According to an independent-particle absorption spectrum (r2SCAN, shifted to HSE06's gap), NaGe2N3 (#44) (gap: HSE06, wavelength: 589, thickness: 500) has a computed blueshift of the optical absorption onset from the electronic band gap of 0.32 eV, a refractive index at a wavelength of 589 nm of 2.19 and a birefringence (λ = 589 nm) of 0.053.
According to an independent-particle absorption spectrum (r2SCAN+rVV10, shifted to G0W0's gap), MgBaAs2O7 (#14) (gap: G0W0, wavelength: 205, thickness: 500) has a computed blueshift of the optical absorption onset from the electronic band gap of 0.35 eV, a refractive index at a wavelength of 205 nm of 1.80 and a birefringence (λ = 205 nm) of 0.011.
According to an independent-particle absorption spectrum (r2SCAN, shifted to HSE06's gap), KN3 (C2/m) (gap: HSE06, wavelength: 589, thickness: 500) has a computed blueshift of the optical absorption onset from the electronic band gap of 0.42 eV, a spread of the absorption onset energy E_onset between polarisations of 0.46 eV, an α at λ = 589 nm of 0.00 per μm, a photovoltaic efficiency limit for an absorber thickness of 500 nm of 0.0 %, a refractive index at a wavelength of 589 nm of 1.76 and a birefringence (λ = 589 nm) of 0.831. In experiments on KN3 (I4/mcm), the size of the birefringence is 0.14 (at 589 nm, approximate value).
At the r2SCAN+rVV10 level, SnZnTe5 (#82) (gap: own, wavelength: 589, thickness: 500) shows a computed blueshift of the optical absorption onset from the electronic band gap of 0.11 eV, a computed Kane parameter Ep for the transition across the lowest direct bandgap of 0.77 eV, a spread of the absorption onset energy E_onset between polarisations of 0.35 eV, an α at λ = 589 nm of 38.76 per μm and a photovoltaic efficiency limit for an absorber thickness of 500 nm of 27.5 %.
At the an independent-particle absorption spectrum (r2SCAN, shifted to HSE06's gap) level, AcCl3 (P63/m) (gap: HSE06, wavelength: 589, thickness: 500) shows a computed blueshift of the optical absorption onset from the electronic band gap of 0.49 eV, a spread of the absorption onset energy E_onset between polarisations of 0.18 eV, an α at λ = 589 nm of 0.00 per μm, a photovoltaic efficiency limit for an absorber thickness of 500 nm of 0.0 %, a refractive index at a wavelength of 589 nm of 1.84 and a birefringence (λ = 589 nm) of 0.032.
At the an independent-particle absorption spectrum (r2SCAN+rVV10, shifted to HSE06's gap) level, K2BrClF2 (#63) (gap: HSE06, wavelength: 532, thickness: 500) shows a computed blueshift of the optical absorption onset from the electronic band gap of 0.15 eV, a refractive index at a wavelength of 532 nm of 1.61 and a birefringence (λ = 532 nm) of 0.590.
At the an independent-particle absorption spectrum (r2SCAN+rVV10, shifted to G0W0's gap) level, BeOHF (#33) (gap: G0W0, wavelength: 157, thickness: 500) shows a computed blueshift of the optical absorption onset from the electronic band gap of 0.11 eV, a refractive index at a wavelength of 157 nm of 1.48 and a birefringence (λ = 157 nm) of 0.036.
At the an independent-particle absorption spectrum (r2SCAN+rVV10, shifted to HSE06's gap) level, NaK2PO4 (#82) (gap: HSE06, wavelength: 589, thickness: 500) shows a computed blueshift of the optical absorption onset from the electronic band gap of 1.25 eV, a spread of the absorption onset energy E_onset between polarisations of 0.31 eV, an α at λ = 589 nm of 0.00 per μm, a photovoltaic efficiency limit for an absorber thickness of 500 nm of 0.0 %, a refractive index at a wavelength of 589 nm of 1.55 and a birefringence (λ = 589 nm) of 0.001.
According to an independent-particle absorption spectrum (r2SCAN, shifted to G0W0's gap), Nb2O5 (#141) (gap: G0W0, wavelength: 589, thickness: 500) has a computed blueshift of the optical absorption onset from the electronic band gap of 0.93 eV, a refractive index at a wavelength of 589 nm of 2.35 and a birefringence (λ = 589 nm) of 0.212. As measured, Nb2O5 (B, C2/c) has a refractive index of 2.64 (at 632.8 nm).
At the an independent-particle absorption spectrum (r2SCAN+rVV10, shifted to HSE06's gap) level, SiP2OF2 (#1) (gap: HSE06, wavelength: 589, thickness: 500) shows a computed blueshift of the optical absorption onset from the electronic band gap of 0.00 eV, a refractive index at a wavelength of 589 nm of 2.10 and a birefringence (λ = 589 nm) of 0.549.
At the an independent-particle absorption spectrum (r2SCAN, shifted to HSE06's gap) level, CsSnP (P3m1) (gap: HSE06, wavelength: 589, thickness: 500) shows a computed blueshift of the optical absorption onset from the electronic band gap of 0.25 eV, a spread of the absorption onset energy E_onset between polarisations of 0.61 eV, an α at λ = 589 nm of 9.22 per μm, a photovoltaic efficiency limit for an absorber thickness of 500 nm of 23.3 %, a refractive index at a wavelength of 589 nm of 3.48 and a birefringence (λ = 589 nm) of 0.685.
According to r²SCAN, Ga3InSeS3 (#156) (gap: own, wavelength: 589, thickness: 500) has a computed blueshift of the optical absorption onset from the electronic band gap of 0.42 eV, a computed Kane parameter Ep for the transition across the lowest direct bandgap of 2.51 eV, a spread of the absorption onset energy E_onset between polarisations of 1.15 eV, an α at λ = 589 nm of 2.18 per μm, a photovoltaic efficiency limit for an absorber thickness of 500 nm of 22.8 % and a refractive index at a wavelength of 589 nm of 3.10.